Mg2Ni3Sc3 (space group P6_3/mcm) by HSE12s => DOS within ~0.4 eV of EF 0.626 states/eV per atom
Al3Ru2 (space group I4/mmm), Co(Ru), 1 of 10 replaced by rVV10 => DOS within ~0.4 eV of EF 0.301 states/eV per atom